MgAu2O4 (space group C2/c), gap: G0W0, wavelength: 193, period: 100, width: 30, height: 150
functional: r2SCAN with the gap of G0W0 from r2SCAN, with independent particles
film RI at 193 nm: 2.04
film extinction coefficient at 193 nm: 1.41

SrCaSbI (space group R3m), gap: G0W0, wavelength: 193, period: 100, width: 30, height: 150
functional: r2SCAN with the gap of G0W0 from r2SCAN, with independent particles
film RI at 193 nm: 1.92
film extinction coefficient at 193 nm: 1.50